* S at the Σ = 9 (221)[1-10] symmetric tilt grain boundary in fcc Ir, solute concentration per unit boundary area: 1.13 nm⁻²: RPBE (remark: the same calculation in r2SCAN missed its lab check) solute segregation energy from its most stable site in bulk Ir to the most favourable segregation site (negative for exothermic segregation) -1.37 eV